Computed values

Formula	System	Method	Remark	Mean Bader charge per cation in cation plane 7 [e]	Mean Bader charge per cation in cation plane 8 [e]
short-circuited Ta(110)/Pca2_1-Hf0.5Zr0.5O2(001)/Ta(110) heterostructure	8 cation planes thick, ordered alloy, bcc Ta strained to fit the film, abrupt single-domain model, polarization counted from cubic fluorite, polarized from bottom to top, with one O moved from the film's outermost layer into the electrode at the bottom interface, one per 79 Å², neutral cell, planes counted from the interface that the polarization points away from	r²SCAN+rVV10	not checked against measurements	2.66	2.21
a shorted capacitor of polar (Pca21) Hf0.5Zr0.5O2 (001) between W(110) electrodes	8 cation planes thick, ordered alloy, bcc W strained to fit the film, abrupt single-domain model, polarization counted from cubic fluorite, with Ti in place of the metal of the electrode's first plane at its top interface, polarized away from the top interface, planes counted from the interface that the polarization points away from	r²SCAN+rVV10	not checked against measurements	2.66	2.27
NiAl(110)/w-ZnO(0001)/NiAl(110) heterostructure under short-circuit boundary conditions	ferroelectric thickness 8 cation layers, mismatch strain applied to CsCl-type NiAl, abrupt junctions, one domain, layer 1 next to the electrode that P points away from	r²SCAN+rVV10	not checked against measurements	1.27	0.97